[DFT-HSE06] Ba6SiGeO2 in I-42m, -3% uniaxial strain along [110]: calculated smallest valence-to-conduction band gap at the same k-point = 0.228 eV
[DFT-PBEsol] ZnCd2SSe2 in Cmc21, orthorhombic, [100] axis strained uniaxially by +2.4%: calculated smallest valence-to-conduction band gap at the same k-point = 0.891 eV
[DD-r2SCANH] HfSrN2O8 in P-3, trigonal: calculated smallest valence-to-conduction band gap at the same k-point = 7.367 eV
[DD-r2SCANH] Hg2AuAg3O8 in P-1, triclinic: calculated smallest valence-to-conduction band gap at the same k-point = 1.674 eV
[DSH] Sc2GaAlN4 in I-4: calculated smallest valence-to-conduction band gap at the same k-point = 4.841 eV
[DFT-HSE06] CdAu2SiS3Te in Cm, monoclinic: calculated smallest valence-to-conduction band gap at the same k-point = 1.118 eV
[r2SCAN0] AlGa7Te2Se6 in P3m1, trigonal: calculated smallest valence-to-conduction band gap at the same k-point = 2.551 eV
[DFT-HSE06] Mg2SrSb2O8 in R-3, rhombohedral, +1.5% equibiaxial strain in (0001): calculated smallest valence-to-conduction band gap at the same k-point = 3.761 eV, harmonic average of the effective mass of holes over crystal directions = 2.812 m0, E_strained − E_unstrained = 3.224 meV/atom, mean in-plane stress σ∥ (positive = tensile) = 2.600 GPa
[HSE06+D3(BJ)] C26H10N4Te4 in P-1, triclinic: calculated smallest valence-to-conduction band gap at the same k-point = 0.549 eV, harmonic average of the effective mass of holes over crystal directions = 1.081 m0
[DFT (LDA)] Ga2SeS in P-6m2: calculated smallest valence-to-conduction band gap at the same k-point = 1.047 eV
[DFT-HSE06] Ga3Y5N8 in C222, orthorhombic, in the unit cell of Sc5Ga3N8: calculated smallest valence-to-conduction band gap at the same k-point = 1.854 eV, optical transition energy (median) = 7.718 eV
[DFT (LDA)] C20H10N4S2 in P-1, triclinic, under 1 GPa: calculated smallest valence-to-conduction band gap at the same k-point = 0.787 eV
[DD-r2SCANH] TiZrSr2O6 in P4/mmm, tetragonal: calculated smallest valence-to-conduction band gap at the same k-point = 4.193 eV
[DFT-PBEsol] B3 beryllium sulfide, (001) plane strained biaxially by +2%, remaining dimensions unchanged: calculated smallest valence-to-conduction band gap at the same k-point = 5.380 eV
[DFT-HSE06] InTlPt4Hf4Sb2 in I-4, tetragonal: calculated smallest valence-to-conduction band gap at the same k-point = 1.149 eV
[DFT-PBEsol] wurtzite-derived zinc silicon nitride: calculated smallest valence-to-conduction band gap at the same k-point = 3.610 eV
[B1WC] AuCsBr2I in I4/mmm, tetragonal: calculated smallest valence-to-conduction band gap at the same k-point = 1.438 eV
[DFT-HSE06] AgScBaSe3 in P21/m, monoclinic, (001) plane strained biaxially by +1.6%, remaining dimensions unchanged: calculated smallest valence-to-conduction band gap at the same k-point = 1.663 eV
[r2SCAN0] ScY6BN8 in P2/m, monoclinic: calculated smallest valence-to-conduction band gap at the same k-point = 2.279 eV
[DFT-HSE06] Be2SrNa2F8 in R-3m, rhombohedral: calculated smallest valence-to-conduction band gap at the same k-point = 9.354 eV
[evGW0@r2SCAN] Al2CF2 in R-3m: calculated smallest valence-to-conduction band gap at the same k-point = 3.166 eV
[TASK] SrNiO3 (strontium nickelate) in P63mc, hexagonal, -1.5% equibiaxial strain in (11-20): calculated smallest valence-to-conduction band gap at the same k-point = 1.959 eV
[DFT-PBEsol] Sn4TiC5 in P3m1, trigonal: calculated smallest valence-to-conduction band gap at the same k-point = 1.508 eV
[rVV10] C34H28N4 in C2/m, monoclinic, under 1.5 GPa: calculated smallest valence-to-conduction band gap at the same k-point = 0.880 eV
[rVV10] C6H2Al2Cl2O4 in P-1, triclinic: calculated smallest valence-to-conduction band gap at the same k-point = 2.589 eV
[DFT-r2SCAN] Al5InN6 in P3m1, trigonal, -3% equibiaxial strain in (0001): calculated smallest valence-to-conduction band gap at the same k-point = 1.509 eV
[r2SCAN+D3(BJ)] C6At6 in P21/c, monoclinic: calculated smallest valence-to-conduction band gap at the same k-point = 0.751 eV
[PBE0@PBE] Hf2BaSrO6 in P4/mmm, tetragonal: calculated smallest valence-to-conduction band gap at the same k-point = 6.410 eV
[LAK] Cs3VO4 in Imm2, on the lattice of Cs3TaO4: calculated smallest valence-to-conduction band gap at the same k-point = 3.627 eV
[r2SCAN+D4] C7H4Cl2O in P21, monoclinic, +1.5% equibiaxial strain in (001): calculated smallest valence-to-conduction band gap at the same k-point = 3.066 eV
[TM] IrBO3 in R-3c: calculated smallest valence-to-conduction band gap at the same k-point = 1.851 eV
[DFT-HSE06] Mg2HfZrN4 in P2/m, -1% biaxial strain in the (001) plane: calculated smallest valence-to-conduction band gap at the same k-point = 2.039 eV, harmonic average of the effective mass of holes over crystal directions = 0.471 m0, E_strained − E_unstrained = 3.442 meV/atom, mean in-plane stress σ∥ (positive = tensile) = -4.973 GPa